1. ZnAl2O4 spinel in Fd-3m: r2SCAN shear modulus of elasticity 110 GPa, Young's modulus (Y) 281 GPa; vs observed: shear modulus = 95.1 GPa (gahnite, Voigt-Reuss-Hill average, Brillouin scattering), Young's modulus = 242 GPa (spinel, ceramic, fully dense)
2. Ba2Si3O8(101) in P21, no. 4: r2SCAN surface energy 0.99 J m-2
3. SrDyAlO4 in I4mm: r2SCAN (remark: 4f moments left out) magnetic moment 0.00 Bohr magnetons per atom
4. MoB2S4 in R-3m, no. 166: HSE06 calculated band-gap energy 1.68 eV
5. Sc3Sb2Te in P63/mmc, no. 194: r2SCAN+rVV10 density ρ 5.55 g/cc, energy relative to competing phases -3 meV per atom, cohesive energy (E_coh) 4.70 eV/atom, electronic DOS g(EF) 0.37 per eV per atom
6. Mn2PdO6 in P-31m, no. 162: r2SCAN+U formation energy -1.36 eV/atom
7. Ga2Al2GeO8 in C2/m, no. 12: r2SCAN magnetic moment 0.00 Bohr magnetons per atom
8. K4Pr2Se2S5 in P2, no. 3: r2SCAN (remark: 4f moments left out) magnetic moment 0.00 Bohr magnetons per atom
9. Al10Si2O19 in Pm, no. 6: r2SCAN, at 300 K with vibrations equilibrium volume at 300 K (r2SCAN + phonons) 11.27 A^3/atom
10. Ba4ScO4 in I4/m, (231) surface: PBEsol (remark: perhaps lowered by a distortion) surface energy 0.40 J m-2
11. Sc5MoTcC7 in Amm2, no. 38: r2SCAN formation energy -0.40 eV/atom
12. Sc3ZrS4 in Pm-3m, no. 221: r2SCAN atomic volume 17.7 A^3/atom
13. Cs3RbHf2O6 in Ama2, temperature: 300: HSE06 phonon thermal conductivity along c at 300 K from Boltzmann transport calculations with the HSE06 hybrid functional 0.63 W/mK
14. KBaP in Pnma, no. 62: HSE06 calculated band-gap energy 1.63 eV
15. Pr2RuZn4 in P4/nmm, no. 129: r2SCAN, from the optical spectrum conduction-electron plasma energy 2.33 eV
16. ZrNbB4 in P6/mmm: r2SCAN 300 K resistivity of 8-nm-wide square nanowires calculated with the r²SCAN functional 16.4 μΩ-cm
17. ScGeTaN4 in P41, no. 76: r2SCAN γ_min for Γ-point modes with ω > 50 cm⁻¹ -0.73, mode Grüneisen parameter γi for the highest zone-centre optical mode 1.27, frequency shift per unit pressure of the highest Gamma-point phonon 4.68 cm⁻¹ per GPa, frequency of the highest optical mode at q = 0 neglecting LO–TO splitting 818 cm^-1, Raman pressure coefficient ∂ω/∂p (highest-frequency Raman line) 4.68 cm⁻¹ per GPa, B (hydrostatic compression) 222 GPa
18. WMoTe4 in Pmma, no. 51, temperature: 300: derived from AMSET without the carriers' screening of phonons (r2SCAN's bands fitted to HSE06's, with spin-orbit coupling), and from the phonons' Boltzmann equation (r2SCAN+rVV10) maximum p-type thermoelectric figure of merit at 600 K (κL scaled from 300 K) 0.22
19. Zr3SiC2 in P63/mmc, no. 194: r2SCAN electrical resistivity of a square nanowire 8 nm wide at 300 K (r2SCAN, with any SOC correction) 46.7 μΩ-cm, Drude relaxation time at 300 K (r2SCAN, with any spin-orbit correction) 7.5 fs, ρph(77 K) from Ziman's formula (r2SCAN, with any SOC correction) 5.25 μΩ-cm, Drude plasma frequency from r2SCAN, SOC-corrected where applicable 4.56 eV, temperature coefficient of the phonon-limited resistivity at 300 K (r2SCAN, with any spin-orbit correction) 0.380 % per K, resistivity anisotropy ρ_max/ρ_min (r2SCAN, with any spin-orbit correction) 1.18
20. Ga3AlO6 in R-3, no. 148: r2SCAN κL along a at 300 K (BTE, r2SCAN) 11.47 W/mK, lattice thermal cond. κ_latt ∥ b (T = 300 K, r2SCAN, Boltzmann eq.) 11.47 W/mK, r2SCAN BTE lattice thermal conductivity along c at 300 K 14.64 W/mK, phonon mean free path at 50% cumulative lattice thermal conductivity at 300 K (BTE, r2SCAN) 84.3 nm, direction-averaged phonon thermal conductivity of the isotopically pure crystal at 300 K from the Boltzmann transport equation with r2SCAN 12.61 W/mK, proportion of heat-carrying phonon scattering due to four-phonon interactions in an r2SCAN BTE calculation at 300 K 4.0 %
21. LaAgO2 in P2/c, no. 13: HSE06 formation energy -2.23 eV/atom
22. HfTaAs2(11-20) in P-6m2, no. 187: r2SCAN+rVV10 work function Φ 4.39 eV
23. Li7MgTe2 in R3m: r2SCAN+rVV10 K0 22 GPa
24. Cu3SeS2 in P-3m1: r2SCAN spin polarization of the current (negative for minority spin) 0.00 %, smallest principal value of the plasma frequency tensor 1.23 eV, maximum plasma frequency over all directions 3.91 eV, resistivity–mean free path product 23.1 10⁻¹⁶ Ω m², best-axis resistivity scaling figure of merit ρ0 × λ 16.2 10⁻¹⁶ Ω m², (ρλ)_max (worst axis) 156.0 10⁻¹⁶ Ω m²